compound  system  functional  result
first transition state in the aqueous oxidation of the Si-Sn bond of SiH3-SnH3 (a cluster model of SiGeSn) by HO2⁻  3 further explicit waters, etchant at 1 mol/L, multistep oxidation; at this point: Si-O forms  ωB97M-V/SMD//B3LYP-D4  bond order (Wiberg) of the Si–Sn linkage to the departing fragment 0.98; central Si atomic charge (IAO) 0.38 e; partial charge on the leaving tin from intrinsic atomic orbital analysis 0.50 e; Wiberg bond index of the forming Si–O bond 0.15
first saddle point along the reaction coordinate for Si–Sn cleavage by HF2⁻ in water (SiGeSn modeled as a Si(OH)3-SnH3 cluster)  3 further explicit waters, etchant at 1 mol/L, associative path; at this point: Si-F forms  ωB97M-V/SMD//B3LYP-D4  bond order (Wiberg) of the Si–Sn linkage to the departing fragment 0.86; central Si atomic charge (IAO) 1.50 e; partial charge on the leaving tin from intrinsic atomic orbital analysis 0.39 e; Wiberg bond index of the forming Si–F bond 0.24
aqueous SiF3-SnH3  before any attack on the bond shown by the dash  ωB97M-V/SMD//B3LYP-D4  bond order (Wiberg) of the Si–Sn linkage to the departing fragment 0.90; central Si atomic charge (IAO) 1.60 e; partial charge on the leaving tin from intrinsic atomic orbital analysis 0.53 e; ε_HOMO -10.569 eV; lowest virtual orbital energy εL (possibly a diffuse state) 0.717 eV
the first intermediate in the aqueous cleavage of the Si-Sn bond of SiH3-SnH3 (a cluster model of SiGeSn) by HF  3 further explicit waters, etchant at 1 mol/L, associative path; at this point: adduct  ωB97M-V/SMD//B3LYP-D4  bond order (Wiberg) of the Si–Sn linkage to the departing fragment 0.72; central Si atomic charge (IAO) 0.71 e; partial charge on the leaving tin from intrinsic atomic orbital analysis 0.19 e; Wiberg index of the Si–F bond just formed 0.33